Computed values

Task: estimate the PBEsol+D3(BJ) result for Tl replacing Pb (Tl_Pb) in CsPbCl2Br (space group Cmmm) (1 of 6 replaced) (remark: doubtful: it includes the strain energy of another functional's geometry).
Answer: substitution energy 1.12 eV

Q: What does SevenNet-0 (machine-learned potential) give for Ce4TeSe3F4 (space group I4mm)?
A: The shear modulus (Hill average) is 27.15 GPa, the Young's modulus (Hill average) is 70.48 GPa, the highest zone-centre vibration of the computed cell is 246.6 cm⁻¹, the energy of mixing from CeTeF and CeSeF in the P4/nmm structure is 23.61 meV/atom, the Poisson's ratio (Hill average) is 0.298 and the longitudinal speed of sound in a polycrystal is 3.774 km/s.

Q: What does PBEsol give for Zr replacing Gd (Zr_Gd) in hexagonal Gd2O3 (1 of 12 replaced)?
A: The net spin moment of the cell is 76 μB and the largest spin moment on one atom is 6.800 μB.

Q: What does PBEsol give for Sc2In3 (space group P4/m)?
A: The density of states within about 0.2 eV of the Fermi level is 0.717 states/eV per atom.